Calculated properties

Q: What does MACE-MPA-0 (machine-learned potential) give for the (11-20) facet of NbTaN (#164) (9.3 Å thick film)?
A: The surface energy is 2.34 J/m2.

Q: What does PBEsol give for the (110) facet of AlZnCuNi (#99) (6.1 Å thick film)?
A: The surface energy is 1.57 J/m2.

Task: estimate the r2SCAN result for the (101) facet of CoHf4P (#124) (6.1 Å thick film).
Answer: surface energy 1.98 J/m2

Task: estimate the PET-OMAD-S (machine-learned potential) result for the (100) facet of Ga3ZnCa (#119) (8.3 Å thick film).
Answer: surface energy 0.82 J/m2

Task: estimate the r2SCAN+rVV10 result for the (100) facet of AlZn2CaSi (#119) (10.0 Å thick film).
Answer: surface energy 1.13 J/m2

Q: What does HSE06 give for the (010) facet of IrCaSr2 (#62) (4.8 Å thick film) (remark: doubtful: it includes the strain energy of another functional's geometry)?
A: The surface energy is 0.46 J/m2.

Task: estimate the MACE-MPA-0 (machine-learned potential) result for the (110) facet of ordered W0.25Mo0.75 (#225) (6.7 Å thick film).
Answer: surface energy 2.95 J/m2

Task: estimate the r2SCAN result for the (11-20) facet of SnCuZr (#186) (8.8 Å thick film).
Answer: surface energy 1.50 J/m2

Task: estimate the WC result for the (110) facet of AlIn2As3 (#20) (16.9 Å thick film) (remark: doubtful: it includes the strain energy of another functional's geometry).
Answer: surface energy 0.83 J/m2

Q: What does PBEsol give for the (11-20) facet of ordered NaTaSe0.5S1.5 (#156) (5.1 Å thick film)?
A: The surface energy is 1.19 J/m2.

Task: estimate the r2SCAN result for the (100) facet of Al2Ni (#12) (12.8 Å thick film).
Answer: surface energy 1.16 J/m2

Task: estimate the r2SCAN+D3(BJ)-ATM result for the (100) facet of ZnLiFrPo2 (#119) (4.6 Å thick film) (remark: doubtful: it includes the strain energy of another functional's geometry).
Answer: surface energy 0.31 J/m2

Task: estimate the r2SCAN result for the (100) facet of InCo2U2 (#127) (3.7 Å thick film).
Answer: surface energy 1.78 J/m2

Q: What does PET-OMAD-S (machine-learned potential) give for the (11-20) facet of CuGePSe (#160) (5.8 Å thick film)?
A: The surface energy is 0.61 J/m2.

Task: estimate the TM result for the (001) surface of FeSi2 (P4/mmm) (10.2 Å film) (remark: doubtful: it includes the strain energy of another functional's geometry).
Answer: surface energy 2.45 J/m2

Q: What does r2SCAN give for the (100) facet of NiCoRu (#12) (15.7 Å thick film)?
A: The surface energy is 2.46 J/m2.

Task: estimate the r2SCAN+SOC result for the (10-10) facet of Sn2HfMg (#166) (5.7 Å thick film) (remark: doubtful: it includes the strain energy of another functional's geometry).
Answer: surface energy 0.86 J/m2

Q: What does LDA give for the (100) facet of VCsS2 (#15) (10.2 Å thick film) (remark: doubtful: it includes the strain energy of another functional's geometry)?
A: The surface energy is 0.28 J/m2.

Q: What does MEAM (force field) give for the (100) facet of Cu3Ag5 (#12) (4.5 Å thick film)?
A: The surface energy is 1.01 J/m2.

Q: What does r2SCAN give for the (10-11) facet of SnCu2P2 (#164) (11.8 Å thick film)?
A: The surface energy is 0.53 J/m2.

Task: estimate the rev-vdW-DF2 result for the (110) facet of AlFeMnMo (#216) (4.1 Å thick film) (remark: doubtful: it includes the strain energy of another functional's geometry).
Answer: surface energy 2.72 J/m2

Task: estimate the r2SCAN+D3(BJ) result for the (11-20) surface of InAl3PAs3 (P3m1) (8.1 Å film) (remark: doubtful: it includes the strain energy of another functional's geometry).
Answer: surface energy 0.81 J/m2

Q: What does EAM (force field) give for the (010) facet of Ni4PtFe2 (#8) (6.4 Å thick film)?
A: The surface energy is 2.27 J/m2.

Task: estimate the PET-MAD-S 1.6 (machine-learned potential) result for the (010) facet of SnPdS (#29) (6.1 Å thick film).
Answer: surface energy 0.91 J/m2

Task: estimate the BEEF-vdW result for the (100) facet of Al5Ni2TaTi2 (#127) (17.2 Å thick film) (remark: doubtful: it includes the strain energy of another functional's geometry).
Answer: surface energy 1.71 J/m2

Q: What does r2SCAN give for the (001) surface of YNiGe2 (Cmcm) (8.3 Å film)?
A: The surface energy is 1.08 J/m2.

Task: estimate the r2SCAN result for the (001) surface of WTiO4 (P21) (15.2 Å film).
Answer: surface energy 1.59 J/m2

Task: estimate the r2SCAN result for the (10-10) surface of MgCd2Se3 (P-3m1) (10.3 Å film).
Answer: surface energy 0.77 J/m2

Q: What does PBEsol give for the (110) facet of AgAuMn (#107) (11.8 Å thick film)?
A: The surface energy is 1.24 J/m2.

Task: estimate the LAK result for the (100) facet of Cs2Te3 (#71) (4.4 Å thick film) (remark: doubtful: it includes the strain energy of another functional's geometry).
Answer: surface energy 0.11 J/m2

Q: What does SevenNet-l3i5 (machine-learned potential) give for the (100) surface of Tm2Ni2Al (Immm) (4.1 Å film)?
A: The surface energy is 1.23 J/m2.

Q: What does r2SCAN give for the (11-20) facet of O3-TiNaS2 (#166) (6.9 Å thick film)?
A: The surface energy is 0.65 J/m2.